ordered Mg0.5Zn0.5O (space group #33) was studied in r²SCAN, where its per-axis rms displacement of Mg atoms from equilibrium at 0 K equals 0.050 Å, its per-axis rms displacement of Zn atoms from equilibrium at 0 K equals 0.042 Å and its per-axis rms displacement of O atoms from equilibrium at 0 K equals 0.054 Å. Within r2SCAN+rVV10, La2CaSe4 (space group #122) is found to have a per-axis rms displacement of Ca atoms from equilibrium at 0 K of 0.056 Å, a per-axis rms displacement of La atoms from equilibrium at 0 K of 0.036 Å and a per-axis rms displacement of Se atoms from equilibrium at 0 K of 0.043 Å. gunningite (ZnSO4·H2O) was studied in r²SCAN, where its per-axis rms displacement of Zn atoms from equilibrium at 0 K equals 0.045 Å, its per-axis rms displacement of H atoms from equilibrium at 0 K equals 0.133 Å, its per-axis rms displacement of S atoms from equilibrium at 0 K equals 0.042 Å and its per-axis rms displacement of O atoms from equilibrium at 0 K equals 0.063 Å. Within r²SCAN, CaZrS3 (calcium zirconium sulfide) (space group #62) is found to have a per-axis rms displacement of Ca atoms from equilibrium at 0 K of 0.054 Å, a per-axis rms displacement of Zr atoms from equilibrium at 0 K of 0.038 Å and a per-axis rms displacement of S atoms from equilibrium at 0 K of 0.050 Å. Within r²SCAN, IrScYO6 (space group #163) is found to have a per-axis rms displacement of Y atoms from equilibrium at 0 K of 0.037 Å, a per-axis rms displacement of Sc atoms from equilibrium at 0 K of 0.043 Å, a per-axis rms displacement of Ir atoms from equilibrium at 0 K of 0.027 Å and a per-axis rms displacement of O atoms from equilibrium at 0 K of 0.056 Å. Within r2SCAN+U, MgFeGeO4 (space group Imma) is found to have a per-axis rms displacement of Mg atoms from equilibrium at 0 K of 0.049 Å, a per-axis rms displacement of Fe atoms from equilibrium at 0 K of 0.040 Å, a per-axis rms displacement of Ge atoms from equilibrium at 0 K of 0.033 Å and a per-axis rms displacement of O atoms from equilibrium at 0 K of 0.052 Å. Within r2SCAN+rVV10, Ba2TeF2 (space group I4/mmm) is found to have a per-axis rms displacement of Ba atoms from equilibrium at 0 K of 0.039 Å, a per-axis rms displacement of Te atoms from equilibrium at 0 K of 0.042 Å and a per-axis rms displacement of F atoms from equilibrium at 0 K of 0.066 Å. Within r²SCAN, Ti2Mg3O7 (space group #36) is found to have a per-axis rms displacement of Mg atoms from equilibrium at 0 K of 0.053 Å, a per-axis rms displacement of Ti atoms from equilibrium at 0 K of 0.039 Å and a per-axis rms displacement of O atoms from equilibrium at 0 K of 0.055 Å. Within r2SCAN+U, FeLi2Br4 (space group #65) is found to have a per-axis rms displacement of Li atoms from equilibrium at 0 K of 0.114 Å, a per-axis rms displacement of Fe atoms from equilibrium at 0 K of 0.052 Å and a per-axis rms displacement of Br atoms from equilibrium at 0 K of 0.050 Å. Within r2SCAN+rVV10, Li3TeO4H (space group #11) is found to have a per-axis rms displacement of Li atoms from equilibrium at 0 K of 0.082 Å, a per-axis rms displacement of H atoms from equilibrium at 0 K of 0.152 Å, a per-axis rms displacement of Te atoms from equilibrium at 0 K of 0.037 Å and a per-axis rms displacement of O atoms from equilibrium at 0 K of 0.064 Å. Within r2SCAN+U, CaFe3O5 (space group Cmcm) is found to have a per-axis rms displacement of Ca atoms from equilibrium at 0 K of 0.047 Å, a per-axis rms displacement of Fe atoms from equilibrium at 0 K of 0.040 Å and a per-axis rms displacement of O atoms from equilibrium at 0 K of 0.055 Å. Within r²SCAN, AlN (aluminum nitride) (space group #160) is found to have a per-axis rms displacement of Al atoms from equilibrium at 0 K of 0.041 Å and a per-axis rms displacement of N atoms from equilibrium at 0 K of 0.047 Å.